Computed values

cubic Ba2BiTaO6 [Fm-3m]; SevenNet-0 (machine-learned potential); volume 16.4 Å³ per atom
BaLaSi$_2$Zn$_2$ [P$\bar{3}$m1, #164], ε$_{biax}$ = -2% in the (0001) plane; r2SCAN+D3(BJ)-ATM+SOC; volume 23.6 Å³ per atom